First-principles data

| compound | system | theory | remark | result |
|---|---|---|---|---|
| bare WC(0001), ending in W | ordered monolayer of the carboxylic acid C13H26O2 (R-COOH → RCOO* + ½ H2, R = dodecyl), surface density 3.9 molecules per nm², 2 in each cell | r²SCAN+rVV10 on rev-vdW-DF2 geometries | this kind of calculation missed its lab check; such changes were mostly too negative; a carboxylate has bent over, and binds through its carbon too | work function shift ΔΦ on coating -1.54 eV |
| hydroxylated wurtzite ZnO(0001), with 5.6 bridging OH per nm² | ordered monolayer of the aminosilane C12H29NSi (O-H* + R-SiMe2(NMe2) → O-SiMe2R* + HNMe2, R = octyl), 2.22 molecules per nm², 2 per cell | r²SCAN+rVV10 on rev-vdW-DF2 geometries | this kind of calculation missed its lab check; the polar slab has an unscreened field; such changes were mostly too negative | vacuum level shift ΔE_vac on coating, excluding band bending 0.71 eV |
| bare Au(111) substrate | ordered monolayer of the alcohol C18H38O (R-OH → RO* + ½ H2, R = octadecyl), surface density 4.58 molecules per nm², 1 in each cell | rev-vdW-DF2 | this kind of calculation missed its lab check; such changes were mostly too negative; without the herringbone reconstruction | work function shift ΔΦ on coating -0.93 eV |
| bare Ni(111) | ordered monolayer of the thiol C18H38S (R-SH → RS* + ½ H2, R = octadecyl), 4.81 molecules per nm², 1 per cell | optB88-vdW on rev-vdW-DF2 geometries | this kind of calculation missed its lab check; such changes were mostly too negative; noisy by about 0.05 eV | work function shift ΔΦ on coating -1.80 eV |
| uncoated MgO(100) substrate | ordered monolayer of the thiol C8H18S (R-SH → RS* + H*, R = octyl, H* on a surface anion), surface density 3.79 molecules per nm², 1 in each cell | optB88-vdW on rev-vdW-DF2 geometries | this kind of calculation missed its lab check; such changes were mostly too negative; protons moved, so the layer isn't quite the equation's product | vacuum level shift ΔE_vac on coating, excluding band bending -0.97 eV |
| uncoated ZrN(100) substrate | ordered monolayer of the thiol C12H26S (R-SH → RS* + ½ H2, R = dodecyl), surface density 3.82 molecules per nm², 2 in each cell | r²SCAN+rVV10 on rev-vdW-DF2 geometries | this kind of calculation missed its lab check; such changes were mostly too negative | work function shift ΔΦ on coating 1.10 eV |
| pristine (1̄11) facet of monoclinic-phase HfO₂ | ordered monolayer of the carboxylic acid C7H5F9O2 (R-COOH → RCOO* + H*, R = 1H,1H,2H,2H-perfluorohexyl, H* on a surface anion), surface density 3.44 molecules per nm², 3 in each cell | optB88-vdW on rev-vdW-DF2 geometries | this kind of calculation missed its lab check; such changes were mostly too negative | vacuum level shift ΔE_vac on coating, excluding band bending -0.75 eV |
| uncoated RuO₂(110) substrate | ordered monolayer of the thiol C6H6S (R-SH → RS* + H*, R = phenyl, H* on a surface anion), surface density 3.4 molecules per nm², 2 in each cell | optB88-vdW on rev-vdW-DF2 geometries | this kind of calculation missed its lab check; r2SCAN+rVV10's magnetism here may be an artefact; such changes were mostly too negative; noisy by about 0.05 eV; without spin, though the layer may be magnetic | work function shift ΔΦ on coating -1.26 eV |
| bare rutile SnO₂(110) | ordered monolayer of the thiol C11H25NS (R-SH → RS* + H*, R = 11-aminoundecyl, H* on a surface anion), surface density 3.11 molecules per nm², 2 in each cell | BEEF-vdW on rev-vdW-DF2 geometries | this kind of calculation missed its lab check; sensitive to the slab's thickness; such changes were mostly too negative | vacuum level shift ΔE_vac on coating, excluding band bending -1.11 eV |
| bare Ru(0001) substrate | ordered monolayer of the sulfonic acid C10H5F17O3S (R-SO3H → RSO3* + ½ H2, R = 1H,1H,2H,2H-perfluorodecyl), surface density 3.17 molecules per nm², 2 in each cell | rev-vdW-DF2 | this kind of calculation missed its lab check; such changes were mostly too negative | work function shift ΔΦ on coating -0.83 eV |
| bare Co(0001) substrate | ordered monolayer of the carboxylic acid C19H38O2 (R-COOH → RCOO* + ½ H2, R = octadecyl), surface density 3.81 molecules per nm², 1 in each cell | BEEF-vdW on rev-vdW-DF2 geometries | this kind of calculation missed its lab check; such changes were mostly too negative | work function shift ΔΦ on coating -1.25 eV |
| bare Rh(111) substrate | ordered monolayer of the phosphonic acid C8H19O3P (R-PO(OH)2 → RPO3H* + ½ H2, R = octyl), surface density 4.6 molecules per nm², 2 in each cell | BEEF-vdW on rev-vdW-DF2 geometries | this kind of calculation missed its lab check; such changes were mostly too negative | work function shift ΔΦ on coating -1.35 eV |
| bare Al(111) substrate | ordered monolayer of the thiol C12H26S (R-SH → RS* + ½ H2, R = dodecyl), surface density 4.15 molecules per nm², 2 in each cell | rev-vdW-DF2 | this kind of calculation missed its lab check; such changes were mostly too negative; a thicker slab binds a little more weakly | work function shift ΔΦ on coating -0.83 eV |
| bare CoSi2(111), ending in a Si-Co-Si trilayer | ordered monolayer of the amine C6H7N (R-NH2 → RNH2*, R = phenyl), 3.28 molecules per nm², 2 per cell | rev-vdW-DF2 | this kind of calculation missed its lab check; such changes were mostly too negative; not every molecule is bonded to the surface | work function shift ΔΦ on coating -1.61 eV |
| bare rutile TiO₂(110) | ordered monolayer of the thiol C11H22S (R-SH → RS* + H*, R = undec-10-enyl, H* on a surface anion), surface density 2.61 molecules per nm², 1 in each cell | r²SCAN+rVV10 on rev-vdW-DF2 geometries | this kind of calculation missed its lab check; sensitive to the slab's thickness; such changes were mostly too negative; protons moved, so the layer isn't quite the equation's product | vacuum level shift ΔE_vac on coating, excluding band bending -1.23 eV |
| bare α-Al2O3(1-102) | ordered monolayer of the carboxylic acid C13H26O2 (R-COOH → RCOO* + H*, R = dodecyl, H* on a surface anion), 2.74 molecules per nm², 2 per cell | rev-vdW-DF2 | this kind of calculation missed its lab check; such changes were mostly too negative | vacuum level shift ΔE_vac on coating, excluding band bending -1.04 eV |
| bare RuAl(110) | ordered monolayer of the alkyne C12H5F17 (R-C≡CH → RCC* + ½ H2, R = 1H,1H,2H,2H-perfluorodecyl), 2.28 molecules per nm², 2 per cell | r²SCAN+rVV10 on rev-vdW-DF2 geometries | this kind of calculation missed its lab check; r2SCAN+rVV10's magnetism here may be an artefact; such changes were mostly too negative | work function shift ΔΦ on coating -0.05 eV |
| bare hexagonal La2O3(0001) | ordered monolayer of the thiol C4H10S (R-SH → RS* + H*, R = butyl, H* on a surface anion), 2.99 molecules per nm², 2 per cell | optB88-vdW on rev-vdW-DF2 geometries | this kind of calculation missed its lab check; such changes were mostly too negative; includes a rearrangement of the surface | vacuum level shift ΔE_vac on coating, excluding band bending -0.41 eV |
| bare Cu(110) substrate | ordered monolayer of the phosphonic acid C6H7O3P (R-PO(OH)2 → RPO3H* + ½ H2, R = phenyl), surface density 3.72 molecules per nm², 1 in each cell | optB88-vdW on rev-vdW-DF2 geometries | this kind of calculation missed its lab check; such changes were mostly too negative; noisy by about 0.05 eV; a thicker slab binds a little more weakly | work function shift ΔΦ on coating -1.02 eV |
| bare TiN(100) | ordered monolayer of the sulfonic acid C6H6O3S (R-SO3H → RSO3* + ½ H2, R = phenyl), 4.48 molecules per nm², 2 per cell | BEEF-vdW on rev-vdW-DF2 geometries | this kind of calculation missed its lab check; such changes were mostly too negative | work function shift ΔΦ on coating 0.49 eV |
| hydroxylated m-ZrO₂(1̄11), 4.5 bridging OH groups per nm² | ordered monolayer of the aminosilane C12H29NSi (O-H* + R-SiMe2(NMe2) → O-SiMe2R* + HNMe2, R = octyl), surface density 2.25 molecules per nm², 1 in each cell | r²SCAN+rVV10 on rev-vdW-DF2 geometries | this kind of calculation missed its lab check; such changes were mostly too negative; includes a rearrangement of the surface | vacuum level shift ΔE_vac on coating, excluding band bending 0.20 eV |
| bare Ag(111) substrate | ordered monolayer of the phosphonic acid C18H39O3P (R-PO(OH)2 → RPO3* + H2, R = octadecyl), surface density 3.97 molecules per nm², 2 in each cell | rev-vdW-DF2 | this kind of calculation missed its lab check; such changes were mostly too negative | work function shift ΔΦ on coating 0.38 eV |
| bare Pt(111) substrate | ordered monolayer of the sulfonic acid C8H18O3S (R-SO3H → RSO3* + ½ H2, R = octyl), surface density 3.75 molecules per nm², 1 in each cell | r²SCAN+rVV10 on rev-vdW-DF2 geometries | this kind of calculation missed its lab check; such changes were mostly too negative | work function shift ΔΦ on coating -0.18 eV |
| β-Ga₂O₃, clean (010) surface | ordered monolayer of the sulfonic acid C8H18O3S (R-SO3H → RSO3* + H*, R = octyl, H* on a surface anion), surface density 4.37 molecules per nm², 3 in each cell | optB88-vdW on rev-vdW-DF2 geometries | this kind of calculation missed its lab check; such changes were mostly too negative | vacuum level shift ΔE_vac on coating, excluding band bending -1.21 eV |
| 4H-SiC(0001) with one OH on every top-layer Si atom | ordered monolayer of the silanetriol C6H7F9O3Si (O-H* + R-Si(OH)3 → O-Si(OH)2R* + H2O, R = 1H,1H,2H,2H-perfluorohexyl), surface density 2.44 molecules per nm², 1 in each cell | optB88-vdW on rev-vdW-DF2 geometries | this kind of calculation missed its lab check; on the hexagonally stacked one of this polytype's two terraces; such changes were mostly too negative; the silanes aren't cross-linked; the uncoated slab has two close forms, which differ in work function | vacuum level shift ΔE_vac on coating, excluding band bending 1.66 eV |
| bare Ir(111) substrate | ordered monolayer of the thiol C11H25NS (R-SH → RS* + ½ H2, R = 11-aminoundecyl), surface density 3.93 molecules per nm², 1 in each cell | r²SCAN+rVV10 on rev-vdW-DF2 geometries | this kind of calculation missed its lab check; such changes were mostly too negative | work function shift ΔΦ on coating -2.94 eV |
| uncoated GaN(101̄0) substrate | ordered monolayer of the carboxylic acid C9H18O2 (R-COOH → RCOO* + H*, R = octyl, H* on a surface anion), surface density 3.04 molecules per nm², 1 in each cell | r²SCAN+rVV10 on rev-vdW-DF2 geometries | this kind of calculation missed its lab check; such changes were mostly too negative | vacuum level shift ΔE_vac on coating, excluding band bending -1.25 eV |
| bare AlN(10-10) | ordered monolayer of the thiol C4H10S (R-SH → RS* + H*, R = butyl, H* on a surface anion), 2.59 molecules per nm², 2 per cell | r²SCAN+rVV10 on rev-vdW-DF2 geometries | this kind of calculation missed its lab check; such changes were mostly too negative | vacuum level shift ΔE_vac on coating, excluding band bending -0.81 eV |
| bare Nb(110) | ordered monolayer of the thiol C18H38S (R-SH → RS* + ½ H2, R = octadecyl), 4.34 molecules per nm², 1 per cell | BEEF-vdW on rev-vdW-DF2 geometries | this kind of calculation missed its lab check; such changes were mostly too negative | work function shift ΔΦ on coating -2.01 eV |
| H-capped Ge(111) (every first-layer Ge bearing a single H) | ordered monolayer of the alkyne C8H6 (Ge-H* + R-C≡CH → Ge-CH=CHR*, R = phenyl), surface density 3.61 molecules per nm², 2 in each cell | BEEF-vdW on rev-vdW-DF2 geometries | this kind of calculation missed its lab check; such changes were mostly too negative | vacuum level shift ΔE_vac on coating, excluding band bending -0.82 eV |
| clean β-Mo₂N-structure W₂N(001), tetragonal phase | ordered monolayer of the phosphonic acid C18H39O3P (R-PO(OH)2 → RPO3H* + ½ H2, R = octadecyl), surface density 3.64 molecules per nm², 2 in each cell | r²SCAN+rVV10 on rev-vdW-DF2 geometries | this kind of calculation missed its lab check; such changes were mostly too negative | work function shift ΔΦ on coating -1.87 eV |
| uncoated NiAl(110) substrate | ordered monolayer of the phosphonic acid C6H7O3P (R-PO(OH)2 → RPO3H* + ½ H2, R = phenyl), surface density 4.33 molecules per nm², 2 in each cell | rev-vdW-DF2 | this kind of calculation missed its lab check; such changes were mostly too negative | work function shift ΔΦ on coating -2.00 eV |